Computed values

Heusler VGaFe$_2$, -1.5% (001) biaxial strain by WC -> mean density of states in a window of roughly ±0.2 eV centred on E$_F$ 0.164 states/eV per atom, average band velocity magnitude at E$_F$ 2.101 10⁵ m/s
Cr2Mn (Cmcm), +1.6% biaxial strain in the (010) plane, other dimensions held by r2SCAN+rVV10 -> mean density of states in a window of roughly ±0.2 eV centred on E$_F$ 1.100 states/eV per atom, strain energy per atom 11.43 meV atom⁻¹, average in-plane stress (tensile positive) 9.942 GPa
Mo4CuGa (I422), on the lattice of Ta4CuGa by HSE06 hybrid DFT -> mean density of states in a window of roughly ±0.2 eV centred on E$_F$ 0.455 states/eV per atom
cubic Al$_5$Sr (F$\bar{4}$3m), same cell size and shape as SrMg$_5$ by DFT-LDA (remark: doubtful) -> mean density of states in a window of roughly ±0.2 eV centred on E$_F$ 0.599 states/eV per atom